First-principles data

formula	space group	system	functional	remark	result
C dangling bond (backed by three C, a C on a Si site of the top layer) with added NH2 near the interface of SiO2 on the polar faces of 4H-SiC (model 4)	-	1.1 Å into the 4H-SiC from interface 1, the Si face, (0001), of 4H-SiC against SiO2	HISS	one site in one model; one charge is only metastable; a lower structure may be missing; the defect moves or rebonds away from this site; a broken-symmetry spin state; its depth differs with its charge; the same calculation in HSE06 missed its lab check	position of the +2/+1 charge transition level relative to the valence-band maximum of 4H-SiC -0.64 eV
In-Ga-Zn oxide (amorphous, 1:3:6 metal atomic ratio)	-	Zn atom (bonded to 4 O; 1.91 Å from the defect) at an O vacancy (charge +2; the missing O was bonded to 2 Ga and 1 Zn; nearest metals Ga at 1.8 Å, Zn at 1.9 Å, Ga at 2.7 Å, In at 3.1 Å and Zn at 3.1 Å)	LAK on r²SCAN geometries	such values missed their lab check; a learned potential made the glass	electric quadrupole interaction constant C_Q(⁶⁷Zn) 40.6 MHz
CHCCCHO + O → CHCCCO + OH reaction with all species adsorbed on Ir(100)	-	-	rev-vdW-DF2	this method missed its lab check	energy barrier measured from the isolated adsorbed reactants 1.13 eV
clean Cu(111)	-	C atom (bonded to 2 H, N and C; one of 4 alike) of intact adsorbed Zr(NEtMe)4, coverage 0.67 per nm²	RPBE ΔSCF on r²SCAN+rVV10 geometries	not checked against measurements	core-level C 1s binding-energy shift (relative to C bonded to 2 H, N and C in gaseous Zr(NEtMe)4, after adding the adsorbate-free surface's work function) -0.49 eV
4H-SiC(0001) surface with each topmost Si atom terminated by one H atom	-	etch step (*C)3Si• + Br2(g) → (*C)3SiBr + Br(g) (the dangling bond taking Br from Br2), 0.98 nm² cell	RPBE//r²SCAN+rVV10	not checked against measurements; on the hexagonally stacked one of this polytype's two terraces	desorption energy E_des of the volatile product 0.14 eV
CMo	P-6m2, #187	Be interstitial (Be_i)	RPBE on r²SCAN geometries	not checked against measurements	solution energy of Be relative to bulk Be 0.46 eV
N on Te's site beside N on Te's site in the same plane in free-standing monolayer 2H-MoTe2	-	-	HSE06	such sites, shapes and spins missed their lab check	total spin moment, charge state +1 1 μ_B; total spin moment, charge state 0 0.0 μ_B; total spin moment, charge state -1 1 μ_B; total spin moment, charge state -2 0.0 μ_B
uncovered AlN (10-10) crystal face	-	etch step CF3I(g) → CF2 (on 1 Al) + F (on 1 Al) + I (on 1 Al), where the CF2 is held only through its F, with no bond from its C to the surface (CF3I breaking its C-I bond), 0.93 nm² cell	RPBE//r²SCAN+rVV10	not checked against measurements; a far lower form of the product probably exists	product energy minus the sum of the isolated reactant energies -0.02 eV
gas-phase silylation reaction TaI5 + Si2Cl6 → Ta(SiCl3)I4 + SiCl3I	-	-	transition-state theory with Eckart tunneling on ωB97M-V//ωB97X-D3(BJ)	not checked against measurements	log10 per-collision reaction probability (HPL, 100 °C) -32.0; log10 per-collision reaction probability (HPL, 200 °C) -26.7; log10 per-collision reaction probability (HPL, 300 °C) -23.2; log10 per-collision reaction probability (HPL, 400 °C) -20.7
amorphous Ga-Zn-O with Ga:Zn = 2:1	-	O atom (neighbours Ga at 1.80 Å (which has 4 O), Ga at 1.81 Å (4 O), Zn at 1.94 Å (4 O); 2.79 Å from the defect) at an O vacancy (charge +2; the missing O was bonded to 2 Ga and 1 Zn; nearest metals Zn at 2.2 Å, Ga at 2.7 Å, Ga at 3.3 Å, Ga at 3.5 Å and Zn at 3.5 Å), 1 eV broadening, energy scale calibrated to ZnO's measured peak	LAK with a full core hole on r²SCAN geometries	such values missed their lab check; a learned potential made the glass	X-ray absorption onset E_onset at the O K edge (0.25 Mb criterion) 532.76 eV; O K-edge absorption centroid position in the 528–548 eV window 538.86 eV; location of the 1st of 3 maxima in the O K-edge absorption cross-section 534.8 eV; O K-edge absorption peak energy (2nd of 3 peaks) 537.8 eV; O K-edge absorption peak energy (3rd of 3 peaks) 542.4 eV
bare tetragonal W2N(001), of the β-Mo2N type	-	etch step XeF2(g) → F (on 1 W) + XeF (near the surface, with no covalent bond to it) (XeF2 breaking its Xe-F bond), 1.46 nm² cell	r²SCAN+rVV10	not checked against measurements; the surface is metastable, as it has a lower form	reaction energy with the separated reactants as the zero of energy -4.69 eV
(100) LiF surface	-	ligand transfer F* + SOCl2 → Cl* + SOFCl, which hands Cl to a top Li atom (originally bonded to 5 F), 1.18 nm² cell	transition-state theory on HSE06-D3(BJ)//r²SCAN+rVV10	r2SCAN+rVV10 missed its lab check on barriers; a lower path may exist; this method's largest rise lies between other states	log10 of the reaction rate per free site (s⁻¹) from the gas at 1 Torr and 150 °C -7.2; log10 of the reaction rate per free site (s⁻¹) from the gas at 1 Torr and 250 °C -5.7; log10 of the reaction rate per free site (s⁻¹) from the gas at 1 Torr and 350 °C -4.7; base-10 logarithm of the forward rate constant in s⁻¹ at 150 °C, with the adsorbed state as the initial state -1.6; base-10 logarithm of the forward rate constant in s⁻¹ at 250 °C, with the adsorbed state as the initial state 1.0; base-10 logarithm of the forward rate constant in s⁻¹ at 350 °C, with the adsorbed state as the initial state 2.8
alpha-CaF2	-	Au interstitial (Au_i)	HSE06	a lower state may be missing; the guest may have taken a host atom's site; a further charge may be stable; the carriers may be the host's own; a charge may not be stable; this method missed its lab check	q_max (stable charge states) 3 e
zinc-blende AlAs	-	O–Si defect pair (OAs–SiAl), charge 0	r2SCAN	-	mean Bader charge per atom for 3 Al atoms lying 2.5 Å from the defect center 2.10 e; mean Bader charge per atom for 3 As atoms lying 3.4 Å from the defect center -1.74 e; mean Bader charge per atom for 6 As atoms lying 3.9 Å from the defect center -1.97 e; mean Bader charge per atom for 3 As atoms lying 4.6 Å from the defect center -1.99 e
TiN(100) surface, no adsorbates or surface termination groups	-	reaction Ta(NMe2)5 → Ta(NMe2)4* + NMe2* (dissociative adsorption), 1.16 nm² cell	r²SCAN+rVV10	crowded by its periodic images; its electronic state is in doubt	q_Bader of the reacting Ti atom at the TS 1.91 e; q_Bader of the reacting Ta atom at the TS 2.25 e
ClF3 adsorbed on bare Ta(110)	-	coverage 0.81 per nm², reacted: split into Cl (on Ta) and 3 × F (on Ta), 3 Cl-F bonds opened	r²SCAN+rVV10	-	shortest Cl-Ta bond length between adsorbate and surface 2.57 Å; shortest F-Ta bond length between adsorbate and surface 2.18 Å
monoclinic O2Zr	P21/c, #14	Ru substitutional on Zr (RuZr), charge 0, spin 1, about C1 symmetry, nucleus: Ru with 6 O at 1.89 to 2.17 Å, part of the defect and with the most spin	HSE06	transition-metal guests' couplings missed their lab check; the orbital term is left out, and may be large	¹⁰¹Ru isotropic hyperfine constant 74.4 MHz; axial component b of the ¹⁰¹Ru hyperfine tensor (A∥ = A_iso + 2b) -20.1 MHz
gaseous Fe(C5H4Br)2 (C5H4Br has SMILES Brc1ccc[cH-]1)	-	from the crystal with space group P21, 2 formula units per primitive cell	rev-vdW-DF2	-	dipole moment magnitude 2.63 D; lowest ω_harm 18 cm-1; mean bond length ⟨d(Fe–C)⟩ 2.029 Å
gas-phase ligand exchange NiH(tmeda)Cl + AlH3 → NiH2(tmeda) + AlH2Cl	-	tmeda: tetramethylethylenediamine	ωB97X-D3(BJ)	a ground state's spin is unsure	molar entropy of the transition structure for elementary step 2 of 2 on the singlet PES relative to the separated reactants (298 K, 1 bar) -176.7 J/(mol K); zero-point vibrational energy (ZPVE) of the transition state relative to the separated reactants for singlet step 2 of 2 14.0 kJ mol⁻¹
parallel bilayer of CdI2-type ZnBr2 on PtSe2 with its upper layer shifted 1/6 of the cell's long diagonal from AbC CaB stacking	-	sites lettered from the bottom, anions in capitals, strained to a common lattice, AbC AbC is at 1/3	r²SCAN+rVV10	not checked against measurements	ΔE_stack vs. AbC AbC 38.75 meV per unit cell; interlayer gap Δz between the interfacial atomic planes 3.596 Å; dipole potential step (upper vacuum relative to lower vacuum) 122.0 mV
intermediate 3 for Si-O bond breaking by aqueous F⁻ in the SiO2 model cluster SiF3-OSi(OH)3	-	4 further explicit waters, etchant at 1 mol/L, associative path; at this point: adduct	B3LYP-D4/C-PCM	-	Si-O bond distance (bond to the leaving group) 1.811 Å
an extra Sn atom in amorphous Ta3N5	-	Fermi level at mid-gap	DD-PBE0 on r²SCAN geometries	not checked against measurements; a learned potential made the glass	equilibrium charge state 4 e
HF2⁻-mediated scission of the Si–As bond in SiF3–AsH2 in water (Si:As cluster model)	-	3 further explicit waters, etchant at 1 mol/L, associative path	PBE0-D3(BJ)/SMD//B3LYP-D4	this method missed its lab check; rough, as its top isn't a saddle	largest free energy barrier at 25 °C measured from the reactants or any preceding minimum 34.4 kJ mol⁻¹; log10 of the reaction rate per bond in 1/s from the Eyring equation at 25 °C with 1 M etchant 6.8
IrSi	Pnma, #62	Mg substitutional on Ir (MgIr), rich limits set by the pure elements or spontaneous vacancies, ignoring other compounds	optB86b-vdW on r²SCAN geometries	not checked against measurements	Mg impurity formation energy in the Ir-rich limit, referenced to bulk Mg 0.54 eV; Mg impurity formation energy in the Si-rich limit, referenced to bulk Mg -0.76 eV
In-Ga-Zn oxide (amorphous, 3:1:1 metal atomic ratio)	-	In atom (neighbours O at 2.07, 2.12, 2.19, 2.26, 2.29 and 2.35 Å; nearest metal Zn at 3.17 Å), defect-free, quenched sample 7	HSE06 ΔSCF on r²SCAN geometries	not checked against measurements; a learned potential made the glass	ΔBE(In 3d) relative to the In mean in the defect-free film -0.11 eV
hafnon (HfO4Si)	-	B–Y defect pair (BSi–YHf), charge 0, atom: Y with 8 O at 2.18 to 2.64 Å, part of the defect	r²SCAN ΔSCF	such values missed their lab check, which had only other elements	Y 3d core-level binding energy shift relative to substitutional Y on the Hf site in charge state -1 0.79 eV; initial-state contribution to the Y 3d core-level shift relative to substitutional Y on the Hf site in charge state -1 0.85 eV; core-hole screening contribution to the Y 3d binding-energy shift with respect to substitutional Y_Hf with charge -1 -0.06 eV
elementary step H2* → 2 H* on the Si-terminated (112) surface of tetragonal WSi2 bearing 9.6 preadsorbed Cl per nm²	-	1.24 nm² cell	RPBE//rev-vdW-DF2	the barrier may be far too high, as the path may not begin at the reactant's lowest pose; the saddle has no imaginary mode on a rigid slab; the surface itself rearranges; counts from the reactant's rearranged layer; the search may have missed a lower arrangement of the layer; may include a further rebuilding of the surface; DFT didn't follow the whole path; it binds differently on the clean surface	ΔEa,app (covered − clean), with gas-phase reference states 0.20 eV
orthorhombic (Pca2_1) Hf0.5Zr0.5O2(001) ferroelectric capacitor with Mo(110) electrodes at zero bias	-	8 cation planes thick, ordered alloy, bcc Mo strained to fit the film, abrupt single-domain model, polarization counted from cubic fluorite, polarized from bottom to top, with one added O atom in the top electrode, one per 79 Å², neutral cell, planes counted from the interface that the polarization points away from	r²SCAN+rVV10	not checked against measurements	plane-resolved DOS at E = EF in cation plane no. 7 0.0079 per eV per cation; plane-resolved DOS at E = EF in cation plane no. 8 0.16 per eV per cation
α-In2Se3-type In2S3 monolayer	-	at +1% biaxial strain, in a form with sixfold metals and the middle anion off-centre, on the polar form's lattice	r2SCAN	not checked against measurements	ΔE_tot w.r.t. the polar polymorph 45.59 meV per 5-atom cell
In-Ga-Zn oxide (amorphous, 3:2:1 metal atomic ratio)	-	In atom (bonded to 5 O at 2.11 to 2.21 Å), defect-free, quenched sample 4	LAK on r²SCAN geometries	such values missed their lab check, which had only other elements; a learned potential made the glass; the sign means little, as η is near 1	¹¹⁵In nuclear quadrupole coupling constant (C_Q) 122 MHz
polar orthorhombic (Pca21) Hf0.25Zr0.75O2 with Si on 3.12% of the cation sites	-	stress-free, one quasi-random Zr24Hf7SiO64 cell	r2SCAN	not checked against measurements	a lattice parameter 5.294 Å; lattice constant b 5.049 Å; lattice parameter c 5.075 Å
gaseous GeH2(OMe)	-	name: dihydrido(methoxo)germanium	binary-encounter-Bethe (BEB) theory on G0W0 levels//ωB97X-D3(BJ)	not checked against measurements	σ_ion (total, electron impact, 10 eV) 0.182 Å²; σ_ion (total, electron impact, 12 eV) 0.528 Å²; σ_ion (total, electron impact, 15 eV) 1.53 Å²; σ_ion (total, electron impact, 20 eV) 3.60 Å²; σ_ion (total, electron impact, 30 eV) 6.53 Å²; σ_ion (total, electron impact, 50 eV) 8.79 Å²